Q: What does DFT-r2SCAN give for SrZr(BO3)2 [No. 167]?
A: The average sound velocity vm is 3.43 km/s, the longitudinal sound velocity along the fastest direction is 7.57 km/s, the slowest speed of sound in any crystal direction is 2.32 km/s, the polycrystalline acoustic impedance is 25.6 MRayl and the κ_min (Cahill, 300 K) is 1.12 W/m-K.

Q: What does DFT-r2SCAN give for NbV3Pd8 [No. 47] (remark: metallic, and in good metals electrons carry most of the heat)?
A: The average sound velocity vm is 3.00 km/s, the longitudinal sound velocity along the fastest direction is 5.75 km/s, the slowest speed of sound in any crystal direction is 2.06 km/s, the polycrystalline acoustic impedance is 54.2 MRayl and the κ_min (Cahill, 300 K) is 0.89 W/m-K.

Task: estimate the DFT-r2SCAN result for Ba3Sr6La6Al6Re4O35 [No. 71].
Answer: average sound velocity vm 4.08 km/s, longitudinal sound velocity along the fastest direction 6.65 km/s, slowest speed of sound in any crystal direction 3.57 km/s, polycrystalline acoustic impedance 45.5 MRayl and κ_min (Cahill, 300 K) 1.17 W/m-K

Task: estimate the DFT-r2SCAN result for Ge3SiO8 [No. 65].
Answer: average sound velocity vm 5.82 km/s, longitudinal sound velocity along the fastest direction 10.39 km/s, slowest speed of sound in any crystal direction 3.78 km/s, polycrystalline acoustic impedance 53.1 MRayl and κ_min (Cahill, 300 K) 1.69 W/m-K